Formula & Symmetry & Case & Theory & Remark & Result \\
\hline
3C-CSi & - & native carbon interstitial (C_{i}), spin magnetic moments of 0 and 1 μB in charge states +2 and +1, respectively & HSE06 & - & ΔQ (+2/+1) 1.08 amu^½ Å; largest atomic displacement between the +2 and +1 charge states 0.08 Å \\
clean W(110) surface & - & W atom (bonded to 6 F) of intact adsorbed WF6, θ = 0.88 nm⁻² & r²SCAN ΔSCF on r²SCAN+rVV10 geometries & not checked against measurements; at best metastable, as a reacted form is lower; less sure for a transition metal in a compound & W 4f7/2 BE shift from W with 6 bonded F neighbors in WF6 vapor (WF of the adsorbate-free surface added) -6.82 eV; W 4f7/2 binding-energy shift excluding final-state relaxation, with the pre-adsorption surface work function added (reference: W bonded to 6 F in gas-phase WF6) -2.18 eV; final-state (FS) term of the W 4f7/2 CLS (ref. W bound to 6 F in WF6 gas, adsorbate-free surface WF added) -4.64 eV \\
aqueous cleavage of the Si-O bond of Si(OH)3-OB(OH)3⁻ (a cluster model of borosilicate glass) by HO2⁻ (keeping its O-O bond) & - & 1 M etchant, 3 more waters treated explicitly, associative channel & PBE0-D3(BJ)/SMD//B3LYP-D4 & this method missed its lab check; the change with temperature is unreliable; continuum solvation is poor at so high a charge & base-10 logarithm of the per-bond Eyring rate in s⁻¹ at 80 °C and an etchant concentration of 1 mol L⁻¹ 1.8 \\
amorphous SiO2 with 4.1 OH per nm² & - & O atom (in C3H7O2V; bonded to V) of the adsorbed product of the step O-H* + O-VO(OiPr)2* → (O)2VO(OiPr)* + iPrOH (earlier: VO(OiPr)3 binds at O-H and loses OiPr as iPrOH), coverage 0.69 per nm² & r²SCAN+rVV10 & one small patch, and a learned potential made the glass; the surface is metastable, as it has a lower form; the product may have lower forms & bonded O–V distance 1.57 Å; height along the surface normal, measured from the adsorbate-free slab's topmost heavy atom 1.9 Å \\
interstitial H in amorphous Sn-Zn oxide (Sn:Zn = 1:1) & - & mean over samples & HSE06 (relaxed in HSE06) & a learned potential made the glass; not checked against measurements; the RPA puts such levels lower in energy & E_c − E(+1/-1) between the ground-state sites of the two charge states (q = -1: hydride only) -1.00 eV \\
reaction Rh(Cp)* + O* → Rh(cyclo[CCHCHCHCH])* + OH* on Rh(111) & - & - & harmonic transition-state theory on RPBE//rev-vdW-DF2 & an adsorbate's ring lies on the surface, and has nearly left its metal & log10 of the reverse rate constant in s⁻¹ at 300 °C, per site at unit coverages 6.1 \\
clean rutile SnO2(110) & - & ordered monolayer of the alcohol C8H18O (R-OH → RO* + H*, R = octyl, H* on a surface anion) & optB88-vdW on rev-vdW-DF2 geometries & not checked against measurements; sensitive to the slab's thickness; a small difference, which magnifies errors; at one density or more, protons moved, so the layer isn't quite the equation's product & reaction energy per additional molecule as coverage goes from 3.11 to 4.66 nm⁻² (negative if favourable) -1.5 eV \\
aqueous cleavage of the Ge-O bond of Ge(GeH3)(OH)2-OGeH3 (a cluster model of germanium's native oxide) by acid hydrolysis with H3O⁺ & - & 1 M etchant, 3 more waters treated explicitly, associative channel & B3LYP-D4/C-PCM & this method missed its lab check; probably too high, as the hydronium must stay beside the bond & ΔG(lower → upper point) at T = 25 °C using the barrier-determining pair from ωB97M-V 39.0 kJ mol⁻¹ \\
hexagonal 2H-MoS2 (P63/mmc) with S sites 1.56% occupied by Br (5.8×10²⁰ dopants/cm³) & - & bulk vdW solid, neutral dopant array, undoped-host lattice parameters from r2SCAN+rVV10, site point group m, SOC off & r²SCAN on r²SCAN+rVV10 geometries & not checked against measurements; another form is close in energy, and other methods may prefer it & doping-induced shift of the lowest sublevel of the split conduction band edge (majority spin) -0.370 eV; spectral weight of the lowest level arising from conduction-band-edge splitting in the majority-spin channel 13 %; doping-induced conduction band edge shift ΔE_c for the second split level from the bottom (majority spin) -0.058 eV; majority-spin spectral weight of the second-lowest split conduction-band-edge level 53 %; doping-induced energy shift of the 3rd-lowest sublevel of the split conduction band edge, majority spin 0.077 eV; third-lowest split CB-edge level spectral weight, majority spin 29 % \\
gaseous HiPr-amd & - & name: N,N'-diisopropylacetamidine & G0W0@ωB97X-D3(BJ)//ωB97X-D3(BJ) & - & BE of occupied level 7 (levels counted from the highest, degeneracies grouped) 12.9 eV; BE of occupied level 8 (levels counted from the highest, degeneracies grouped) 13.4 eV; BE of occupied level 9 (levels counted from the highest, degeneracies grouped) 13.8 eV; BE of occupied level 10 (levels counted from the highest, degeneracies grouped) 14.3 eV; BE of occupied level 11 (levels counted from the highest, degeneracies grouped) 14.8 eV; BE of occupied level 12 (levels counted from the highest, degeneracies grouped) 15.1 eV \\
BN & F-43m & S on N's site next to a vacancy of N, charge +1, spin 1/2, about Cs symmetry, nucleus: S with 4 B at 1.79 to 1.87 Å, part of the defect, 2.95 Å from the atom with the most spin & PBEsol on HSE06 geometries & a lower, rearranged state exists; the isotropic part lacks core polarization & isotropic component of the sulfur-33 hyperfine interaction 9.90 MHz; uniaxial hyperfine constant (A∥ − a)/2 of sulfur-33 2.29 MHz \\
dimerized Ge(100)-(2×1) slab with one Ge–SH and one Ge–H bond per dimer (all Ge–SH on the same side of the row) & - & band of the bend of SH bonded to Ge (3 modes per cell) at the reacting site before the step S-H* + Hf(NMe2)4 → S-Hf(NMe2)3* + HNMe2, simulation cell of 1.3 nm² & rev-vdW-DF2 & not checked against measurements & infrared band strength per cell for out-of-plane polarisation 3.4 km/mol \\
an extra Sn atom in amorphous Ta2O5 & - & charge +2, mean over cells & r2SCAN & a learned potential made the glass & Sn Bader charge, initial configuration of migration 1.53 e; total magnetic moment in the initial state of migration 0.0 μB; Sn nearest-neighbor distance before migration 2.13 Å; E_strain(IS) of the amorphous host, migration 1.65 eV \\
Mo3Al & Pm-3n & Os on Al's site & optB86b-vdW on r²SCAN geometries & not checked against measurements & defect formation energy of dissolved Os, chemical potentials fixed by bulk Os and bulk Al 1.50 eV \\
amorphous In-Zn oxide (In:Zn = 1:5) & - & O atom (bonded to 1 In and 3 Zn; to 2 In and 2 Zn without the defect; 2.80 Å from the defect) at an O vacancy holding one H (charge -1; as H on metal; the missing O was bonded to 2 In and 1 Zn; nearest metals In at 1.7 Å, Zn at 1.8 Å, In at 2.6 Å, Zn at 2.8 Å and In at 3.0 Å) & r2SCAN & not checked against measurements; a learned potential made the glass; it may ionize in a larger cell; metals trap two of the electrons, and in HSE06 such forms are almost never as stable as charge +1; without the cell's charged background, about 0.2 eV higher per unit of positive charge; with the core hole its sign may differ & initial-state O 1s core-level shift (CLS) from the mean O binding energy in the defect-free film -0.45 eV; change in the atom's initial-state O 1s binding energy on introducing the defect -0.04 eV \\
clean Al(111) surface & - & band of the Al-Si stretch of Si bonded to Al and three C (mixed with the motion of the slab's own bonds; one mode per cell) at the reacting site after the step SiMe3(NMe2) → SiMe3* + NMe2*, simulation cell of 1.1 nm² & r²SCAN+rVV10 & not checked against measurements; the product may have lower forms & infrared band strength per cell for out-of-plane polarisation 4.8 km/mol \\
ordered Ga0.25Al0.75P & P-43m & zirconium replacing gallium (ZrGa), atomically ordered alloy & r²SCAN with HSE06 band edges + a polaron self-interaction correction & this method missed its lab check on levels & zero-phonon line for hole capture in charge state 0 1.63 eV; lattice relaxation energy for hole capture by the 0 charge state 0.12 eV; emission FWHM at room temperature for hole capture in charge state 0 0.18 eV \\
monoclinic Ga2O3 & - & osmium replacing gallium (OsGa), charge +1, spin 1, on the Ga site with 6 O at a mean 2.00 Å, about Cs symmetry, nucleus: Os with 6 O at 1.96 to 2.06 Å, part of the defect and with the most spin & HSE06 & transition-metal guests' couplings missed their lab check; much of the isotropic part may be the PAW potential's error; the PAW potential made test molecules' isotropic parts too large; the orbital term is left out, and may be large; the isotropic part lacks core polarization; in a test radical the isotropic part was over 25% off the all-electron value & ¹⁸⁹Os isotropic hyperfine coupling constant -343 MHz \\
rhombohedral perovskite AlLaO3 & - & interstitial arsenic (As_{i}) & HSE06 & a lower state may be missing; the guest may have taken a host atom's site; r2SCAN misplaces the host's 4f levels; an unsure finite-size correction; the host's gap may be too narrow; this method missed its lab check & (+5/+3) defect level above the top of the valence band 1.77 eV; (+5/+3) defect level below the bottom of the conduction band 3.71 eV \\
amorphous In-Ga-Zn-O (In:Ga:Zn = 5:1:6) & - & H atom (neighbours Zn at 1.71 Å (which has 3 O), In at 1.83 Å (4 O); nearest O at 2.51 and 2.52 Å) at an O vacancy holding one H (charge -1; as H on metal; the missing O was bonded to 2 In and 2 Zn; nearest metals Zn at 1.8 Å, In at 1.9 Å, In at 1.9 Å, Zn at 2.5 Å and Zn at 3.1 Å) & LAK on r²SCAN geometries & such values missed their lab check, which had only other elements; a learned potential made the glass; the structure isn't a minimum in HSE06; metals trap two of the electrons, and in HSE06 such forms are almost never as stable as charge +1 & electric quadrupole coupling constant C_Q of the ²H nucleus 0.049 MHz; EFG asymmetry parameter η 0.75 \\
monoclinic HfO2 & P21/c & Sn on Hf's site next to a vacancy of O, charge -2, on the O site with 3 Hf at 2.04 to 2.14 Å & r2SCAN & the vacancy's electrons may be shared out unevenly & q_Bader(O) averaged over 2 atoms 3.0 Å from the defect center -1.31 e; q_Bader(O) averaged over 2 atoms 3.2 Å from the defect center -1.38 e; q_Bader(O) averaged over 2 atoms 3.6 Å from the defect center -1.32 e; atoms-in-molecules (AIM) charge of one oxygen atom 3.8 Å from the defect's center -1.36 e; atoms-in-molecules (AIM) charge of one hafnium atom 3.8 Å from the defect's center 2.61 e; atoms-in-molecules (AIM) charge of one hafnium atom 4.0 Å from the defect's center 2.64 e \\
GaN & - & phosphorus–fluorine complex (PN–FN), charge +1, spin 1/2, about C1 symmetry, nucleus: Ga with 4 N at 1.93 to 1.95 Å, 5.17 Å from the atom with the most spin & DD-PBE0 on HSE06 geometries & this charge is never the stable one & spin density integrated over the atom's Voronoi cell 0.007 electrons \\
In-Zn-O in the amorphous phase (In:Zn at. ratio 2:1) & - & O atom (bonded to 1 In and 3 Zn; to 2 In and 2 Zn without the defect; 2.52 Å from the defect) at an O vacancy (charge +2; the missing O was bonded to 2 In and 2 Zn; nearest metals Zn at 2.0 Å, In at 2.2 Å, Zn at 2.3 Å, In at 2.4 Å and In at 3.6 Å) & r2SCAN & not checked against measurements; a learned potential made the glass; includes a lasting rearrangement of the glass; without the cell's charged background, about 0.2 eV higher per unit of positive charge; with the core hole its sign may differ & initial-state O 1s core-level shift (CLS) from the mean O binding energy in the defect-free film 0.17 eV; change in the atom's initial-state O 1s binding energy on introducing the defect 0.18 eV \\
AlAu & P21/m & vacancy–nitrogen complex (V_{Al}–N_{i}), Al vacancy at Wyckoff 2e, nearest Au neighbor at 2.61 Å, β = 92° & r2SCAN & not checked against measurements; a lower pair with a displaced host atom isn't counted; a host atom left its site as it relaxed; may depend on the cell's size; only metastable, as the same atoms are lower as a pair & defect formation energy relative to the lowest-energy N site at the Au-rich limit where a native defect becomes spontaneous 1.08 eV; defect formation energy relative to the lowest-energy N site at the Al-rich limit where a native defect becomes spontaneous 3.01 eV; relative formation energy of N (most stable site = 0) at chemical potentials midway between the two limits 2.05 eV \\
unsupported 6-cation-layer (111) slab cleaved from ferroelectric o-ZrO2 (Pca21) & - & 1×2 slab, polar c axis, OH⁻ and H⁺ adsorbed on the positive and negative faces respectively (2 each), 2 Al-for-Zr substitution and 1 O vacancy, counts per 92 Å² cell, dopants mid-slab & r²SCAN+rVV10 & not checked against measurements & E_sol (α-Al2O3 and m-ZrO2 references) 1.718 eV per Al \\
GaF3(01-12) plus one GaF3 unit & - & ligand transfer F* + Hhfac → hfac* + HF, which hands hfac to the added Ga atom (originally bonded to 6 F), cell area 2.01 nm² & HSE06-D3(BJ)//r²SCAN+rVV10 & r2SCAN+rVV10 missed its lab check on barriers; a bond has opened before the start, over an unknown barrier; a lower path may exist; a surface atom is also pulled from its site; the barrier may be largely the molecule's release from another site & activation energy E_a, referenced to the adsorbed state 0.58 eV; apparent activation barrier relative to the separated reactants -0.10 eV; energy barrier of the back reaction from the adsorbed products 0.66 eV \\
Co substituting for Si at the Σ5 (310)[001] symmetric tilt grain boundary in fluorite NiSi2 & - & one solute atom per 0.92 nm² & PBEsol & not checked against measurements; a lower, rearranged form isn't counted; the fracture surfaces are metastable; the cut leaves faces that lie above the crystal's plain ones & Rice-Wang embrittlement energy per solute atom, signed negative for embrittlers and positive for cohesion enhancers, solute at its lowest-energy site on either fracture surface -0.03 eV \\
Ge-site-doped SiGe (F-43m) with 7.3×10²⁰ O atoms per cm³ (3.12% of that sublattice) & - & ordered alloy, periodic array of neutral dopants, at the undoped r2SCAN lattice, site symmetry mm2, no spin-orbit coupling & LAK on r²SCAN geometries & not checked against measurements & CBM-referenced L-valley energy of the dopant-free host 0.451 eV; Δ(E_L − E_c) of the L conduction valley on doping 0.101 eV \\
Ga-Zn-O in the amorphous phase (Ga:Zn at. ratio 1:2) & - & O atom (bonded to 2 Ga and 1 Zn; 3.62 Å from the defect) at an O vacancy (charge 0; the missing O was bonded to 1 Ga and 3 Zn; nearest metals Ga at 1.4 Å, Zn at 2.0 Å, Zn at 2.4 Å, Zn at 2.5 Å and Ga at 3.4 Å) & r2SCAN & such values missed their lab check; a learned potential made the glass; includes a lasting rearrangement of the glass & oxygen-17 quadrupolar coupling C_Q 5.05 MHz; EFG asymmetry parameter η 0.70 \\
amorphous In-Ga oxide (In:Ga = 2:1) & - & Ga atom (bonded to 4 O; 3.62 Å from the defect) at an O vacancy holding one H (charge +1; as H on metal; the missing O was bonded to 4 In; nearest metals In at 2.2 Å, In at 2.2 Å, In at 2.5 Å, In at 2.6 Å and Ga at 3.6 Å) & HSE06 on r²SCAN geometries & such values missed their lab check; a learned potential made the glass & ⁷¹Ga quadrupolar coupling constant C_Q 21.6 MHz \\
substitutionally Cl-doped HfS2 (P-3m1, 5.56% of S sites, 1.7×10²¹ cm⁻³) & - & non-SOC calculation, bulk layered phase, ordered array of charge-neutral dopants, undoped lattice constants from r2SCAN+rVV10 & r²SCAN on r²SCAN+rVV10 geometries & the same calculation in HSE06 missed its lab check & calculated host band gap change from the same number of free electrons alone (jellium countercharge, no dopant atoms) 0.029 eV; optical mass of the pristine host at the same free-electron density with compensating jellium 0.720 m_0; unscreened plasma frequency of the undoped host with the same number of electrons in a jellium background 1.78 eV \\
unsupported orthorhombic GeO2(100) film (α-PbO2 type, Pbcn, 6 cation layers) & - & top and bottom surfaces each with 1 H2O added per 25 Å², Miller indices of the 4.3 × 5.3 × 4.8 Å cell & one-shot HSE06 on r²SCAN+rVV10 orbitals and geometries & not checked against measurements; sensitive to the arrangement of H & ionization energy shift with respect to the bare film (referenced to the bulk band edge, average of both faces) -1.16 eV \\